First-principles data

Compound	System	Theory	Remark	Result
SiGe (F-43m) with In on 6.25% of the Si sites (1.5×10²¹ cm⁻³)	ordered alloy, periodic array of neutral dopants, at the undoped r2SCAN lattice, no spin-orbit coupling	HSE06 on r2SCAN geometries	not checked against measurements	Fermi level depth below the valence band maximum (undoped host, rigid-band approximation, same hole concentration) 0.446 eV; Fermi-level DOS of the undoped crystal in the rigid-band approximation (RBA) at the same hole density p 5.4e+21 per eV per cm³
Al-doped Si (Fd-3m, 9.2×10²⁰ cm⁻³, 1.85 at.% substitutional Al)	neutral dopants in a periodic supercell, undoped r2SCAN lattice parameters, without SOC	LAK on r2SCAN geometries	not checked against measurements	valence band maximum relative to the Fermi level 0.272 eV; Fermi level position below the conduction band minimum 1.297 eV
In-doped Si (Fd-3m, 2.3×10²⁰ cm⁻³, 0.463 at.% substitutional In)	neutral dopants in a periodic supercell, undoped r2SCAN lattice parameters, without SOC	LAK on r2SCAN geometries	not checked against measurements	Fermi level depth below the valence band maximum (undoped host, rigid-band approximation, same hole concentration) 0.117 eV; Fermi-level DOS of the undoped crystal in the rigid-band approximation (RBA) at the same hole density p 3e+21 per eV per cm³
bulk GaAs (F-43m) in which Cd substitutes for 6.25% of the Ga (N_Cd = 1.4×10²¹ cm⁻³)	neutral dopants in a periodic supercell, undoped r2SCAN lattice parameters, without SOC	HSE06 on r2SCAN geometries	not checked against measurements	valence band maximum relative to the Fermi level 0.318 eV; Fermi level position below the conduction band minimum 1.561 eV
Al-doped Si (Fd-3m, 7.7×10²⁰ cm⁻³, 1.56 at.% substitutional Al)	neutral dopants in a periodic supercell, undoped r2SCAN lattice parameters, without SOC	HSE06 on r2SCAN geometries	not checked against measurements	valence band maximum relative to the Fermi level 0.241 eV; Fermi level position below the conduction band minimum 1.287 eV
2H-MoS2 (P63/mmc) with Nb on 12.5% of the Mo sites (2.3×10²¹ cm⁻³)	bulk layered crystal, periodic array of neutral dopants, at the undoped r2SCAN+rVV10 lattice, no spin-orbit coupling	TASK on r2SCAN+rVV10 geometries	not checked against measurements	Fermi level depth below the valence band maximum (undoped host, rigid-band approximation, same hole concentration) 0.741 eV; Fermi-level DOS of the undoped crystal in the rigid-band approximation (RBA) at the same hole density p 8.1e+21 per eV per cm³
F-43m GaAs containing 6.9×10²⁰ cm⁻³ of Cd_Ga defects (3.12% of Ga sites)	neutral dopants in a periodic supercell, undoped r2SCAN lattice parameters, without SOC	LAK on r2SCAN geometries	not checked against measurements	valence band maximum relative to the Fermi level 0.203 eV; Fermi level position below the conduction band minimum 1.543 eV
Si (Fd-3m) with B on 0.463% of the Si sites (2.3×10²⁰ cm⁻³)	periodic array of neutral dopants, at the undoped r2SCAN lattice, no spin-orbit coupling	LAK on r2SCAN geometries	not checked against measurements	E_V − E_F (undoped host with the same number of holes in jellium) 0.117 eV
F-43m InAs containing 2.8×10²⁰ cm⁻³ of Mg_In defects (1.56% of In sites)	neutral dopants in a periodic supercell, lattice constants fixed at the undoped r2SCAN+rVV10 values, without SOC	TASK on r2SCAN geometries	not checked against measurements	E_V − E_F (undoped host with the same number of holes in jellium) 0.119 eV
2H-MoSe₂ (space group P63/mmc) with P replacing 1.56% of the Se atoms (5.0×10²⁰ cm⁻³)	bulk layered material, ordered neutral dopants, lattice constants fixed at pristine r2SCAN+rVV10 values, SOC neglected	r2SCAN on r2SCAN+rVV10 geometries	not checked against measurements	Fermi level depth below the valence band maximum (undoped host, rigid-band approximation, same hole concentration) 0.240 eV; Fermi-level DOS of the undoped crystal in the rigid-band approximation (RBA) at the same hole density p 3.3e+21 per eV per cm³
bulk GaN (P63mc) in which magnesium occupies 2.78% of the gallium positions (impurity density 1.2×10²¹ cm⁻³)	neutral dopants in a periodic supercell, undoped r2SCAN lattice parameters, without SOC	TASK on r2SCAN geometries	not checked against measurements	E_V − E_F (undoped host with the same number of holes in jellium) 0.163 eV
bulk GaN (P63mc) in which beryllium occupies 6.25% of the gallium positions (impurity density 2.7×10²¹ cm⁻³)	neutral dopants in a periodic supercell, undoped r2SCAN lattice parameters, without SOC	DFT (r2SCAN)	not checked against measurements; the Fermi level is uncertain	valence band maximum relative to the Fermi level 0.235 eV; Fermi level position below the conduction band minimum 2.593 eV
F-43m GaAs containing 8.1×10²⁰ cm⁻³ of C_As defects (3.7% of As sites)	neutral dopants in a periodic supercell, undoped r2SCAN lattice parameters, without SOC	LAK on r2SCAN geometries	not checked against measurements	E_V − E_F (undoped host with the same number of holes in jellium) 0.246 eV
2H-MoSe2 (P63/mmc) with Ta on 2% of the Mo sites (3.2×10²⁰ cm⁻³)	bulk layered crystal, periodic array of neutral dopants, at the undoped r2SCAN+rVV10 lattice, no spin-orbit coupling	r2SCAN on r2SCAN+rVV10 geometries	not checked against measurements	Fermi level depth below the valence band maximum (undoped host, rigid-band approximation, same hole concentration) 0.180 eV; Fermi-level DOS of the undoped crystal in the rigid-band approximation (RBA) at the same hole density p 2.7e+21 per eV per cm³
2H-MoS2 (P63/mmc) with As on 6.25% of the S sites (2.3×10²¹ cm⁻³)	bulk layered crystal, periodic array of neutral dopants, at the undoped r2SCAN+rVV10 lattice, no spin-orbit coupling	HSE06 on r2SCAN+rVV10 geometries	not checked against measurements	Fermi level depth below the valence band maximum (undoped host, rigid-band approximation, same hole concentration) 0.717 eV; Fermi-level DOS of the undoped crystal in the rigid-band approximation (RBA) at the same hole density p 9.9e+21 per eV per cm³
2H-MoS₂ (space group P63/mmc) with Nb replacing 2% of the Mo atoms (3.7×10²⁰ cm⁻³)	bulk layered material, ordered neutral dopants, lattice constants fixed at pristine r2SCAN+rVV10 values, SOC neglected	LAK on r2SCAN+rVV10 geometries	not checked against measurements	E_V − E_F (undoped host with the same number of holes in jellium) 0.243 eV